Simulation summary

Calculations on C2H2* → 2 CH* on mixed Al/Co-terminated CoAl(110) with 4.4 AlCl/nm² preadsorbed (0.91 nm² surface supercell) with harmonic transition-state theory on rev-vdW-DF2 (remark: this method missed its lab check on clean surfaces' barriers; the barrier may be too high, as the path starts above the reactants' lowest state) yield a log10 of the forward rate constant in s⁻¹ (200 °C) of -5.3, a log10 of the forward rate constant in s⁻¹ (300 °C) of -2.0, a log10 of the forward rate constant in s⁻¹ (400 °C) of 0.2 and a log10 of the backward rate constant in s⁻¹ (300 °C, per site at unit coverages) of 0.7.

Calculations on the reaction 1/2 F2(g) → F(surface) on initially bare GaAs(110), after adsorbing 5.9 F per nm² (1.35 nm² cell) with rev-vdW-DF2//r2SCAN+rVV10 (remark: r2SCAN+rVV10 missed its lab check on metals; a rebuilt layer, which a real surface needn't reach) yield a mean reaction energy (from zero up to this coverage) of -3.41 eV and a mean reaction energy (from 4.4 per nm² up to this coverage) of -3.65 eV.

Calculations on an O atom (bonded to 3 In and 1 Zn; 3.44 Å from the defect) at interstitial H (charge -1; as a hydroxyl; nearest metals Zn at 2.5 Å, In at 2.7 Å, In at 2.8 Å, In at 3.0 Å and Zn at 3.1 Å) in In-Ga-Zn oxide (amorphous, 2:1:2 metal atomic ratio) with LAK on r2SCAN geometries (remark: such values missed their lab check; a learned potential made the glass; metals trap two of the electrons, and in HSE06 such forms are almost never as stable as charge +1; includes a lasting rearrangement of the glass) yield a quadrupole coupling C_Q of ¹⁷O of -2.16 MHz.

Calculations on W diffusing by the vacancy mechanism in TaN (space group P-62m) (substitutional on the Ta site, paired with V_Ta) with PBEsol on r2SCAN geometries (remark: the same calculation in r2SCAN missed its lab check; may not be converged with the cell's size; a lower path may be missing) yield an activation energy of diffusion at a fixed vacancy concentration of 4.08 eV.

With transition-state theory on PBEsol with r2SCAN+rVV10's prefactor, we obtain for one Au adatom at the triangular-microfaceted B step of the Mg(0001) surface (remark: the same calculation in r2SCAN+rVV10 missed its lab check on barriers; the adatom is metastable, as it's lower once it enters or rearranges the surface; only a scale, as the barrier is under 3 kT) a rate per path of hopping on the terrace (25 °C) of 4.2e+11 s⁻¹, a rate per path of hopping on the terrace (100 °C) of 5.4e+11 s⁻¹, a rate per path of hopping on the terrace (250 °C) of 7.2e+11 s⁻¹ and a rate per path of hopping on the terrace (400 °C) of 8.5e+11 s⁻¹.

Calculations on the gas-phase dissociative ionization e⁻ + Mg(EtCp)(OH) → Mg(OH) + EtCp⁺ + 2 e⁻ with r2SCAN-D4//ωB97X-D3(BJ) (remark: not checked against measurements; a ground state's spin is unsure) yield a thermochemical threshold energy at 0 K of 11.02 eV.

With r2SCAN+rVV10, we obtain for Ce-substituted Pca2₁ ZrO2, 12.5% of cation sites ((001) thin film, in-plane biaxial strain -2%, one Zr28Ce4O64 quasirandom supercell, homogeneous ferroelectric switching with the path passing through the tetragonal polymorph) (remark: this method missed its lab check; real films switch at far lower fields) an intrinsic coercive field from the path's steepest slope (forward) of 7.4 MV/cm and an intrinsic coercive field from the path's steepest slope (backward) of 7.0 MV/cm.

With ωB97M-V//r2SCAN+rVV10, we obtain for the ligand transfer F* + Zn(CH3)2 → CH3* + ZnF(CH3), which hands CH3 to a top Al atom (originally bonded to 2 O and 2 F) on F-covered amorphous Al2O3 (7.2 F atoms/nm²) (surface unit cell of 1.11 nm²) (remark: not checked against measurements; one patch of a glass that a learned potential made; the surface is metastable, as it has a lower form) an energy of the most strongly bound state found (relative to the separated reactants) of -1.17 eV and a reaction energy (from the most strongly bound state found to the separated products) of 1.88 eV.

With r2SCAN, we obtain for a Ga atom (neighbours O at 1.85, 1.86 and 1.88 Å; H at 1.55 Å; nearest metal Ga at 2.75 Å; 1.55 Å from the defect) at interstitial H (charge -1; as H on metal; nearest metals Ga at 1.5 Å, Ga at 2.5 Å, Ga at 2.8 Å, Ga at 2.9 Å and Ga at 2.9 Å) in Ga-Zn-O in the amorphous phase (Ga:Zn at. ratio 5:1) (remark: such values missed their lab check; a learned potential made the glass; usually not the lowest form at this charge; includes a lasting rearrangement of the glass) a quadrupole coupling C_Q of ⁷¹Ga of 21.3 MHz and a field-gradient asymmetry η of 0.88.

With r2SCAN, we obtain for an In atom (bonded to 6 O; 3.68 Å from the defect) at interstitial H (charge -1; as a hydroxyl; nearest metals Zn at 2.5 Å, In at 2.5 Å, Zn at 2.6 Å, In at 2.7 Å and Zn at 2.7 Å) in amorphous In-Zn oxide (In:Zn = 1:3) (remark: not checked against measurements; a learned potential made the glass; it may ionize in a larger cell; metals trap two of the electrons, and in HSE06 such forms are almost never as stable as charge +1; without the cell's charged background, about 0.2 eV higher per unit of positive charge; with the core hole its sign may differ) an initial-state In 1s binding-energy shift (relative to its element's mean in the defect-free film) of 0.21 eV and an initial-state In 1s binding-energy shift (relative to the same atom without the defect) of 0.07 eV.

Calculations on CH2 adsorbed on Cl-precovered Mo(110) with 8.9 Cl atoms per nm² (1.12 nm² surface supercell) with optB88-vdW//rev-vdW-DF2 (remark: the same calculation in rev-vdW-DF2 missed its lab check on clean surfaces; the layer rearranges into a higher form than its reference, and a lower one may exist) yield a formation energy (against CH4(g) and H2(g)) of 1.37 eV and a change in adsorption energy from the clean surface (positive if weaker) of 1.07 eV.

With HSE06 on r2SCAN geometries, we obtain for an O atom (bonded to 3 Ga; 3.88 Å from the defect) at interstitial H (charge +1; as a hydroxyl; nearest metals Ga at 2.3 Å, Ga at 2.4 Å, Ga at 2.7 Å, Ga at 2.7 Å and Ga at 3.0 Å) in amorphous Ga2O3 (remark: such values missed their lab check; a learned potential made the glass) a quadrupole coupling C_Q of ¹⁷O of 5.88 MHz.

With r2SCAN-D4/SMD//B3LYP-D4 with no outer waters, we obtain for the aqueous conversion of [ReO3(C3H3O4)(H2O)2] (distorted octahedral, singlet, ligand bound by 1 carboxyl O, protonated at carboxyl O) to [ReO3(C3H3O4)(H2O)] (octahedral, singlet, ligand bound by 2 carboxyl O, protonated at carboxyl O) (balanced by liquid water; ligand, in any protonation state: malonate) (remark: not checked against measurements) a standard Gibbs energy change at 25 °C of -0.8 kJ/mol.

With PBEsol on r2SCAN+rVV10 geometries, we obtain for a zero-bias junction of FE Hf0.5Zr0.5O2(001) (Pca2_1) with Ti-terminated TiN(111) on both sides (8 cation planes thick, ordered alloy, rock-salt TiN strained to fit the film, single domain, polarization counted from cubic fluorite, with Ge in place of all the outermost cations at its top interface, polarized toward the top interface) (remark: the same calculation in HSE06 missed its lab check; an interface reacted) an electron barrier (interface that the polarization points away from) of 0.85 eV, an electron barrier (interface that the polarization points toward) of 1.54 eV, a hole barrier (interface that the polarization points away from) of 3.23 eV and a hole barrier (interface that the polarization points toward) of 2.54 eV.

With optB86b-vdW, we obtain for a 3-layer stack of α-In2Se3-type In2S3 (fourfold side up) in AcBbA BaCcB CbAaC stacking (bottom-up stacking notation, uppercase anions) (remark: not checked against measurements; rough, as the gap is nearly or fully closed) a mean electrostatic potential at layer 2's atoms minus layer 1's (from the bottom) of 729.2 mV and a mean electrostatic potential at layer 3's atoms minus layer 2's (from the bottom) of 757.3 mV.

Calculations on the reaction S-S + HBr → S-Br + H-S of one molecule with one S-S bond in GeS2 with an amorphous structure (at one 2.06 Å bond picked for a low product, with the attacked S bonded to 1 S and 1 Ge, and the leaving S to 1 S and 1 Ge at an angle of 114° to the bond) with rev-vdW-DF2 on r2SCAN+rVV10 geometries (remark: not checked against measurements; a learned potential made the glass) yield an energy of the molecule beside the bond before it reacts (relative to the free gas and the empty glass) of -0.52 eV.

Calculations on Y–O bond cleavage in Y(OH)2(H2O)-OY(OH)2(H2O) (a cluster model of Y2O3) by HF in aqueous solution (3 additional explicit water molecules, 1 M etchant, pathway in which the metal first binds the incoming group) with PBE0-D3(BJ)/SMD//B3LYP-D4 (remark: this method missed its lab check; the metal has fewer neighbors than in many solids, so may react far more easily than its film; the metal may hold too few waters; ωB97M-V's barriers on metals are below measured ones; forms with a further bridge, which can be much lower, were left out) yield a Gibbs energy barrier at 25 °C (largest rise from the reactants or any minimum reached first) of 33.3 kJ/mol and a log10 of the Eyring rate per bond in s⁻¹ (25 °C, 1 mol/L of etchant) of 7.0.

Calculations on diffusion of the pair of substitutional P and a vacancy on Al sites along the Σ5 (210)[001] symmetric tilt grain boundary in L12 Al3Sc with PBEsol (remark: not checked against measurements) yield a segregation energy from the same defect in bulk Al3Sc (negative if bound) of -1.63 eV.

With r2SCAN-D4//ωB97X-D3(BJ), we obtain for the protonolysis reaction In(CH3)3 + (CH3)2NNH2 → In(CH3N(CH3)NH)(CH3)2 + CH4 in the gas phase (remark: the same calculation in ωB97M-V missed its lab check on activation energies) an activation enthalpy at 298 K (from separated reactants, singlet path) of 40.4 kJ/mol.

With r2SCAN+rVV10 with PBEsol's Born charges and ε∞, we obtain for anatase TiO2 co-doped with 1 Er on Ti and 1 F on O sites per 16 formula units (lowest-energy configuration located, no residual stress, space group Pm, ideal anatase a ≤ b, single domain, 0 K, constant-strain (clamped) conditions) (remark: this method missed its lab check; functionals disagree on whether it's polar; seems to include a switch that may be irreversible; the cell is polar, so this may be a frozen ferroelectric's response) a permittivity between fields of ±1 MV/cm (along b) of 85.6, a polarization induced by 1 MV/cm (along b, in the stiffer sense) of 5.51 μC/cm², an energy density stored at 1 MV/cm (along b, in the stiffer sense) of 2.68 J/cm³, a polarization induced by 1 MV/cm (along b, in the softer sense) of 9.48 μC/cm² and an energy density stored at 1 MV/cm (along b, in the softer sense) of 2.94 J/cm³.

Calculations on a Cl atom (in Cl3Si; bonded to Si, and to Pt of the surface) of reacted SiHCl3 (split into Cl3Si (on Pt) and H (on Pt)) on adsorbate-free Pt (111) facet (at a coverage of 0.94/nm²) with RPBE ΔSCF on r2SCAN+rVV10 geometries (remark: its lab check passed, but had no case like this; other products may be lower) yield a core-level Cl 2p3/2 binding energy (from the Fermi level, calibrated to one measured line) of 198.69 eV.

With ωB97M-V/SMD//B3LYP-D4, we obtain for the aqueous cleavage of the Si-N bond of Si(CH3)(OH)2-NHSiH3 (a cluster model of SiCN) by two HF (3 further explicit waters, etchant at 1 mol/L, its parts already together, associative path) (remark: this method missed its lab check) a Gibbs energy of the reactant complex relative to the separated reactants (25 °C) of 19.8 kJ/mol, a Gibbs energy of the first transition state relative to the separated reactants (Si-F forms, 25 °C) of 38.9 kJ/mol, a Gibbs energy of the intermediate relative to the separated reactants (adduct, 25 °C) of -0.4 kJ/mol, a Gibbs energy of the second transition state relative to the separated reactants (Si-N breaks, 25 °C) of 3.5 kJ/mol and a Gibbs energy of the product complex relative to the separated reactants (25 °C) of -43.4 kJ/mol.

Calculations on those unreacted Si-H bonds that were held in place (7 per cell) around the step Cl* + H* → HCl(g) (at two bonded surface atoms (Ge-Cl and Ge-H)) on otherwise H-passivated (110) surface of Si (1.3 nm² supercell) with finite-field PBEsol (remark: not checked against measurements; each bond is taken as a local mode) yield a summed infrared intensity of their stretches (before the step, field normal to the surface) of 43 km/mol.

Calculations on an O atom (neighbours Zn at 1.85 Å (which has 3 O), Ga at 1.87 Å (4 O), Ga at 1.91 Å (4 O); 1.99 Å from the defect) at an O vacancy (charge +2; the missing O was bonded to 1 Ga and 2 Zn; nearest metals Zn at 1.8 Å, Ga at 1.9 Å, Zn at 2.2 Å, Ga at 3.1 Å and Zn at 3.4 Å) in Ga-Zn-O in the amorphous phase (Ga:Zn at. ratio 1:2) with r2SCAN with half a core hole (remark: such values missed their lab check; a learned potential made the glass; includes a lasting rearrangement of the glass) yield a shift of the onset of the O K-edge absorption (relative to the same atom without the defect) of 0.17 eV and a shift of the centroid of the O K-edge absorption (relative to the same atom without the defect) of 0.05 eV.